Simulation summary

Calculations on the lithium zinc indium oxide LiZn₂InO₄ in I-42m with rMS-RPBEl yield a cell volume per atom of 13 A^3/atom. With DFT-PBEsol, we obtain for Zr2CuPdAl2 in C2/m a wavenumber of the lowest-lying optical phonon at the Brillouin zone centre (negative if imaginary) of 103.4 cm⁻¹. Calculations on Al₄InNPAs₃ in Cm with AM05 yield an electron effective mass m* of 0.12 m₀. Calculations on Mo₄W intermetallic in P-1 with HSEsol yield a DOS within ~0.4 eV of EF of 0.457 states/eV per atom. Calculations on ilmenite-type zinc metagermanate in R-3 with PET-OMAD-S (machine-learned potential) yield a cell volume per atom of 10 A^3/atom. With DFT (r2SCAN), we obtain for Ba2RuInO6 in Fm-3m (+1% biaxial strain in the (111) plane) (remark: not the ground state) a net magnetization of 0.3 μB per atom. Calculations on Au₄Zn intermetallic in I4/mmm with PET-OMat-S (machine-learned potential) yield a modulus of rigidity (Hill average) of 13.22 GPa, a Hill-averaged Young's modulus of 38.31 GPa, a C11 of 133.3 GPa, a C12 of 118.2 GPa, a C13 of 123.6 GPa and a C33 of 129.4 GPa. With DFT (r2SCAN), we obtain for the zirconium vanadium gallium nitride ZrV₅Ga₂N₂ in Amm2 an average distance from V to its 2 nearest neighbors of 2.001 Å.